First-principles data

| compound | space group | case | method | remark | result | observed |
|---|---|---|---|---|---|---|
| orthorhombic Er₂MgSe₄ | Pnma, orthorhombic | against: water | G₀W₀@r2SCAN | 4f levels left out | computed G₀W₀ gap 3.68 eV | - |
| monoclinic Co₂Ge₄Ho₃ | C2/m, monoclinic | - | r²SCAN | - | elongation of the crystal's equilibrium form 1.05; flatness of the Wulff polyhedron 1.08; Wulff area fraction of the main facet family 19 %; weighted surface energy of the Wulff shape 1.29 J m⁻²; E_form (5 nm NP) -0.546 eV per atom; Wulff shape sphericity Ψ 0.94 | - |
| tetragonal O₈Tl₂V₃ | P4bm, tetragonal | - | r2SCAN+U | - | computed band gap Eg 1.72 eV | - |
| MgZrO3 | P21/c | - | HSE | - | computed min. direct gap 5.95 eV | - |
| CdAlCl4 | P-1 | - | r2SCAN+rVV10 | - | incompressibility 11 GPa | - |
| Sr16Nb7AsO24N8 | Amm2 | - | r²SCAN | - | E_f -2.61 eV per atom | - |
| Y2IrGa3 | Pmc21 | - | r2SCAN+rVV10 | - | computed band gap Eg 0.00 eV | - |
| β-diniobium nitride | - | - | r²SCAN | - | mass density 8.21 g cm⁻³; signed distance to the hull of all other phases (positive above) -106 meV atom⁻¹; cohesive energy Ec 6.94 eV per atom; DOS at EF 0.37 per eV per atom | Nb2N (hexagonal close-packed, P63/mmc): density 8.08 g/cm³ (pycnometry) |
| monoclinic As₈In₇OsS₃₂ | C2, monoclinic | - | r²SCAN | - | atomic volume 26.3 Å³ per atom | - |
| tetragonal ordered Mg₀.₂₅Cd₀.₅Zn₀.₂₅Se | I4̄, tetragonal | - | r2SCAN+rVV10 | - | magnetic moment per atom 0.00 μ_B/atom | - |
| cubic NSc₃Sn | Pm3̄m, cubic | - | r2SCAN+rVV10 | - | atomic volume 17.4 Å³ per atom | - |
| monoclinic S₄Sn₃ | P2₁/c, monoclinic | - | r2SCAN+rVV10 | - | mass density 4.75 g cm⁻³; signed distance to the hull of all other phases (positive above) 120 meV atom⁻¹; cohesive energy Ec 3.65 eV per atom | - |